Calculated properties

With GGA-PBE, we obtain for Nb₃V₃As₂ (space group R32, No. 155) (remark: doubtful: it includes the strain energy of another functional's geometry) an E_mix (ref. V₃As and Nb₃As, both Pm3̄n) of 48.83 meV atom⁻¹.